Ir(111) clean surface, reaction Pt(MeCp)Me3 → C9H15Pt* + H* (dissociative adsorption), 1.02 nm² cell by rev-vdW-DF2//r2SCAN+rVV10 (remark: r2SCAN+rVV10 missed its lab check on barriers) → ΔE‡ (from the adsorbed state) 0.65 eV, E_TS − E(separated reactants) -0.39 eV, backward reaction barrier 0.95 eV, ΔE‡_overall, largest rise from any state to a subsequent one 0.65 eV
CF2C(O)CC(CF)O adsorbed on the Cu(111) surface by rev-vdW-DF2 (remark: this method missed its lab check) → formation energy relative to H2O(g), CH4(g), HF(g) and H2(g) 11.65 eV
amorphous In-Zn oxide (In:Zn = 1:3), Zn atom (bonded to 4 O at 1.92 to 2.05 Å) (the lower in coupling of 2 such), defect-free, quenched sample 2 by HSE06 on r2SCAN geometries (remark: such values missed their lab check; a learned potential made the glass) → ⁶⁷Zn quadrupole coupling C_Q (eQV_zz/h) -16.5 MHz
F at the Cu(111)/TiN(111) coincidence interface with N-terminated TiN, one solute atom per 0.66 nm², matched at 4:3 surface cells, rotated by 30°, TiN strained by -2.4% and -2.4% by RPBE (remark: the same calculation in r2SCAN missed its lab check; an idealized interface, with no sites tried inside the TiN) → Rice-Wang change in work of separation per solute atom, solute on the Cu fracture surface (negative if embrittling) -1.41 eV
dissociative electron attachment to gas-phase WF2Cl2 yielding WFCl2⁻ + F by PBE0-D3(BJ)//ωB97X-D3(BJ) (remark: not checked against measurements; a ground state's spin is unsure) → thermodynamic energy threshold E_thr at 0 K 3.46 eV
HfZrO4 (Pc), Mg on Hf's site, net spin 0 μB at charge 0 and 1 μB at charge -1 by HSE (remark: the same atoms are lower as another defect; one charge is never the lowest (negative U); from an extrapolated curve; such values missed their lab check) → lattice relaxation energy in charge state 0, starting from the relaxed structure of charge state -1 3.05 eV, lattice relaxation energy in charge state -1, starting from the relaxed structure of charge state 0 4.32 eV
cubic BAs (F-43m, #216), substitutional C impurity at the B site (C_{B}), with the pure elements as reservoirs by rev-vdW-DF2 with HSE06 band edges (remark: not checked against measurements) → ΔH_f (E_F = E_VBM + E_g/2) 2.63 eV, stable charge state q at midgap E_F 1 e
Cl-terminated Ge(100)-(2×1) (one Cl per dimer atom), etch step (*Ge)2(*GeCl)GeCl + H2O(g) → (*Ge)2GeCl(OH) + *GeHCl (H2O breaking the Ge-Ge dimer bond), 1.28 nm² cell by r2SCAN+rVV10 (remark: not checked against measurements) → reactant adsorption energy (negative if bound) -0.41 eV, reaction energy ΔE_r (product relative to isolated reactants) 0.55 eV, reaction energy at the most favourable site found (product relative to separated reactants) 0.42 eV